Calculated properties

Calculations on solid Sn2(OiPr)2Cl2 (molecular crystal, space group P21/c, 2 formula units per primitive cell) with rev-vdW-DF2 yield a mean bond length ⟨d(Sn–Cl)⟩ of 2.602 Å, a mean bond length ⟨d(Sn–O)⟩ of 2.196 Å, an intermolecular d<sub>min</sub>(Cl···H) of 2.77 Å, an intermolecular d<sub>min</sub>(C···H) of 2.84 Å, an intermolecular d<sub>min</sub>(Cl···C) of 3.49 Å and an intermolecular d<sub>min</sub>(Sn···Cl) of 3.09 Å.

Calculations on the reaction NH2* → NH* + H* (decomposition of an adsorbed fragment; the group's H moves to a surface N atom that is three or more bonds from its site, and its N atom bonds to a surface Ga atom that is two bonds from its site) at two bonded surface atoms (Ga-NH2 and N-H) on otherwise clean GaN(11-20) (1.14 nm² cell) with transition-state theory on HSE06-D3(BJ)//r2SCAN+rVV10 (remark: r2SCAN+rVV10 missed its lab check on barriers) yield a log10 of the rate constant in s⁻¹ at 700 °C of 3.8, a log10 of the rate constant in s⁻¹ at 900 °C of 5.3 and a log10 of the rate constant in s⁻¹ at 1100 °C of 6.3.

With r²SCAN, we obtain for substitutional O (O_Al) in the off-centre configuration in RhAl (space group Pm-3m) an Ω<sub>rel</sub> (supercell size: 216 sites) of 2.0 Å³, a separation between the defect atom and its nearest Al neighbour of 1.75 Å, a Δr(O), displacement of the defect atom from the site centre of 1.37 Å and a Bader net charge of the oxygen atom forming the defect of -1.29 e.

With LAK on r2SCAN geometries, we obtain for a Ga atom (neighbours O at 1.83, 1.89, 1.93, 2.02 and 2.07 Å; nearest metal Ga at 2.90 Å; 5.22 Å from the defect) at an O vacancy (charge +1; the missing O was bonded to 3 Ga; nearest metals Ga at 1.9 Å, Ga at 2.3 Å, Ga at 2.5 Å, Ga at 2.7 Å and Ga at 2.9 Å) in amorphous Ga<sub>2</sub>O<sub>3</sub> (a-Ga<sub>2</sub>O<sub>3</sub>) (remark: a learned potential made the glass; the structure isn't a minimum in HSE06; this form is never the stable one in HSE06) a site-projected s spin magnetisation (PAW sphere) of 0.002 electrons, an on-site p spin magnetisation within the PAW radius of 0.001 electrons and a d contribution to the atomic spin moment inside the PAW sphere of 0.001 electrons.

Calculations on the (111) facet of CeO<sub>2</sub> (space group Fm-3m) (CaF2-type, 15.7 Å slab with two oxygen-terminated surfaces, cut across a 1.57 Å interplanar gap, relaxed in a 1×1 surface unit cell) with r²SCAN (remark: on a k-mesh that may miss the band edges) yield a theoretical slab band gap including surface states of 2.12 eV.

With LDA, we obtain for polar o-HfO<sub>2</sub> co-doped with cation-site V (3.12%) and anion-site N (1.56%) (fully relaxed, one Hf<sub>31</sub>VO<sub>63</sub>N special quasirandom structure (SQS), single-domain, x_1 along the long axis and x_3 along P, with P referenced to fluorite) (remark: not checked against measurements) an elastic stiffness C<sub>11</sub> of 403 GPa, an elastic stiffness C<sub>22</sub> of 408 GPa, an elastic stiffness C<sub>33</sub> of 395 GPa, an elastic stiffness C<sub>23</sub> of 133 GPa, an elastic stiffness C<sub>13</sub> of 122 GPa and an elastic stiffness C<sub>12</sub> of 158 GPa.

Calculations on gaseous AlMe2(AsH3) (name: (arsine)dimethylaluminium) with CCSD(T)//ωB97X-D3(BJ) (remark: not checked against measurements) yield a vertical IE of 6.10 eV, an adiabatic ionization energy of 5.28 eV, an electron affinity (vertical) of 0.43 eV, an AEA of 0.81 eV and a first VDE of the corresponding monoanion of 1.07 eV.

Calculations on Cs<sub>2</sub>Cu<sub>5</sub>Se<sub>4</sub> (space group Cmcm) (r2SCAN-optimized geometry with lattice parameters a < c < b) with r²SCAN yield a specific Sharvin conductance, (001) plane of 0.0602 ×10¹⁵ S/m², a specific Sharvin conductance, (100) plane of 0.270 ×10¹⁵ S/m², a specific Sharvin conductance, (010) plane of 0.0282 ×10¹⁵ S/m², a specific Sharvin conductance, (110) plane of 0.265 ×10¹⁵ S/m², a specific Sharvin conductance, (101) plane of 0.261 ×10¹⁵ S/m² and a specific Sharvin conductance, (011) plane of 0.0537 ×10¹⁵ S/m².

With PBEsol ΔSCF on r2SCAN+rVV10 geometries, we obtain for an N atom (in ClH7HfN3Si; bonded to 2 H, Si and Hf) of the adsorbed product of the step Hf-N-H* + SiH2Cl2 → Hf-N-SiH2Cl* + HCl (earlier: HfCl4 binds at N-H and loses Cl as HCl, then NH3 replaces the grafted group's Cl with NH2, releasing HCl (three times)) on β-Si3N4(0001) with 6.0 NH2 and 6.0 NH per nm² (coverage 0.67 per nm²) (remark: not checked against measurements; the product may have lower forms) a N 1s core-level shift with respect to N bound to 3 H atoms in gaseous NH<sub>3</sub> of -3.48 eV.

Calculations on [Ga(NO<sub>3</sub>)(H<sub>2</sub>O)<sub>5</sub>]2+ (solvent: water) (octahedral, singlet, ligand bound by 1 O; ligand, in any protonation state: nitrate) with B3LYP-D4/C-PCM with no outer waters yield a max. harmonic vib. freq. of 3785 cm^-1.

Calculations on an O atom (bonded to 2 Ga and 1 Zn; 3.23 Å from the defect) at an O vacancy (charge +2; the missing O was bonded to 2 Ga and 1 Zn; nearest metals Ga at 2.1 Å, Zn at 2.4 Å, Zn at 3.1 Å, Ga at 3.2 Å and Zn at 3.5 Å) in amorphous phase of In-Ga-Zn-O with 1:1:2 cation stoichiometry with HSE06 on r2SCAN geometries (remark: such values missed their lab check; a learned potential made the glass) yield a ¹⁷O QCC (C_Q) of 5.66 MHz.

With RPBE//rev-vdW-DF2, we obtain for AlHF<sub>2</sub> on Al/Ir-terminated IrAl(110) (remark: the same calculation in rev-vdW-DF2 missed its lab check on binding energies; a bond is so stretched that an adsorbate may be little more than its pieces) a harmonic Gibbs free energy of adsorption at 10 Pa and 200 °C of -1.17 eV, a harmonic Gibbs free energy of adsorption at 10 Pa and 300 °C of -0.91 eV and a harmonic Gibbs free energy of adsorption at 10 Pa and 400 °C of -0.66 eV.

Calculations on a Hf atom (in H5HfO3Si; bonded to 3 O, and to 2 O of the surface) of the adsorbed product of the step Hf-O-H* + SiH3(NiPr2) → Hf-O-SiH3* + HNiPr2 (earlier: HfCl4 binds at O-H and loses Cl as HCl, then H2O replaces the grafted group's Cl with OH, releasing HCl (three times)) on α-cristobalite SiO<sub>2</sub>(101) slab with single (Q3) silanols at a coverage of 4.9 nm⁻² (at a coverage of 0.61/nm²) with PBEsol ΔSCF on r2SCAN+rVV10 geometries (remark: its lab check passed, but had no case like this; its calibration, in a metal, may not carry over; the product may have lower forms; less sure for a transition metal in a compound) yield a binding energy E<sub>b</sub> of the hafnium 4f7/2 level with respect to the vacuum level of the surface without adsorbates (calibrated to one measured line) of 22.40 eV.

Calculations on an O atom (neighbours Ga at 1.84 Å (which has 3 O), Ga at 1.86 Å (4 O), Zn at 1.97 Å (4 O); 2.79 Å from the defect) at an O vacancy (charge +1; the missing O was bonded to 2 Ga and 1 Zn; nearest metals Ga at 1.6 Å, Zn at 2.0 Å, Ga at 2.5 Å, Zn at 2.9 Å and Ga at 3.1 Å) in a-Ga-Zn-O (cation ratio Ga:Zn = 2:1) with HSE06 on r2SCAN geometries (remark: a learned potential made the glass; this form is never the stable one in HSE06) yield a site-projected s spin magnetisation (PAW sphere) of 0.007 electrons and an on-site p spin magnetisation within the PAW radius of 0.042 electrons.

With r2SCAN+rVV10, we obtain for a surface Ir atom (bonded to 9 Ir, and to Xe of the adsorbate; level with the adsorbate-free surface's top heavy atom) beside reacted XeF2 (split into Xe (on Ir) and 2 × F (on Ir)) on adsorbate-free Ir(111) (at a coverage of 0.98/nm²) (remark: other products may be lower) a d<sub>min</sub>(Ir–Ir) of 2.68 Å, a max. Ir-Ir bond distance of 2.77 Å and a surface–adsorbate Ir–Xe bond length of 3.01 Å.

With r2SCAN+rVV10, we obtain for the ligand transfer Cl* + Hacac → acac* + HCl, which hands acac to a top Hf atom (originally bonded to 4 O and 3 Cl) on chlorinated (-111)-oriented slab of monoclinic HfO<sub>2</sub> with 9.2 × 10¹⁴ chlorine atoms per cm² (1.31 nm² surface cell) (remark: includes the strain of a crowded layer) a change in zero-point energy from the adsorbed state to the transition state of -0.11 eV, a ΔZPE‡ (separated reactants → TS) of -0.07 eV and a change in zero-point energy on adsorption, before reaction of 0.03 eV.

With a collision-limit estimate on PBE0-D3(BJ), we obtain for the gas-phase reaction Ge(iPr-fmd)2 → Ge(iPr-fmd) + iPr-fmd (iPr-fmd: N,N'-diisopropylformamidinato) (remark: not checked against measurements) a common logarithm of an upper bound on the high-pressure-limit rate constant in s⁻¹ at 200 °C of -10.1, a common logarithm of an upper bound on the high-pressure-limit rate constant in s⁻¹ at 300 °C of -4.5 and a common logarithm of an upper bound on the high-pressure-limit rate constant in s⁻¹ at 400 °C of -0.6.

With ωB97M(2)//PBE0-D3(BJ), we obtain for the gas-phase reaction NiI2 + NH3 → NiI(NH2) + HI (remark: not checked against measurements; the saddle lies below the separated products; the barrier from the reactants' complex may be much higher) a H<sub>TS</sub> − ΣH(separated reactants) at 298 K, one step of 85.9 kJ mol⁻¹.

With r2SCAN on r2SCAN+rVV10 geometries, we obtain for reacted ClF3 (split into Cl (on Al and Ni) and 3 × F (on Al)) on bare NiAl(110) (coverage 1.08 per nm²) (remark: other products may be lower) a work function after adsorption of 5.88 eV.

Calculations on the gas-phase metathesis of TaI<sub>5</sub> with SiH<sub>3</sub>N(CH<sub>3</sub>)<sub>2</sub> to form Ta(N(CH<sub>3</sub>)<sub>2</sub>)I4 and SiH<sub>3</sub>I with PBE0-D3(BJ)//ωB97X-D3(BJ) (remark: not checked against measurements) yield a ΔH<sub>rxn</sub> at 298 K of -41.5 kJ mol⁻¹.

With r2SCAN+rVV10, we obtain for polar o-ZrO<sub>2</sub> with 6.25% of the cations replaced by Al and 1.56% of the O sites left vacant as compensation ((001) film with ε<sub>xx</sub> = ε<sub>yy</sub> = -2% in the film plane, one quasirandom Zr<sub>30</sub>Al<sub>2</sub>O<sub>63</sub> supercell, monodomain, index 1 for the long axis, index 3 for the polarization direction relative to fluorite) (remark: not checked against measurements) a piezoelectric constant e<sub>31</sub> of -0.59 C/m2, a piezoelectric constant e<sub>32</sub> of -1.84 C/m2, a piezoelectric constant e<sub>15</sub> of -0.06 C/m2 and a piezoelectric constant e<sub>24</sub> of 1.03 C/m2.

Calculations on gaseous GaH2(NH2) (name: amidodihydridogallium) with ωB97X-D3(BJ) yield an E<sub>ZPE</sub> of 1.064 eV, an ω<sub>min</sub> (harmonic) of 330 cm^-1 and an ω<sub>max</sub> (harmonic) of 3726 cm^-1.

Calculations on C11b MoSi<sub>2</sub> with Cl substituted on Si sites at the (114)[1-10] symmetric tilt grain boundary (on a Si site at a distance of 2.0 Å from the grain boundary plane, 1 solute atom per 0.81 nm² of boundary) with r²SCAN (remark: not checked against measurements) yield a bulk-to-segregation-site energy difference for the solute, substitutional in bulk MoSi<sub>2</sub> as reference (negative = exothermic segregation) of -1.22 eV.

Calculations on MoCl5 adsorbed on a full inhibitor layer of pyrrole (bound by pyrrole + OH* → C4H4N* + H2O; 2.7 per nm²), less one molecule per cell, on a-Al<sub>2</sub>O<sub>3</sub> with a surface OH coverage of 7.2 per nm² (1.11 nm² supercell) with transition-state theory on optB88-vdW//r2SCAN+rVV10 (remark: not checked against measurements; one patch of a glass that a learned potential made; the slab has a lower form; with estimated vibrations) yield an Arrhenius activation energy for molecular desorption (400 °C) of 1.76 eV, a log10 of the molecular desorption rate constant in s⁻¹ at 250 °C of 0.7, a log10 of the molecular desorption rate constant in s⁻¹ at 400 °C of 4.5 and a log10 of the molecular desorption rate constant in s⁻¹ at 550 °C of 6.9.